Calculated properties

Compound  Case  Method  Remark  Segregation energy at the most stable site, relative to a substitutional site in bulk Ru (negative = favorable segregation) [eV]
zinc impurity at the (10-13)[1-210] symmetric tilt boundary in hexagonal close-packed ruthenium  one solute atom per 0.67 nm²  RPBE  the same calculation in r2SCAN missed its lab check  -0.60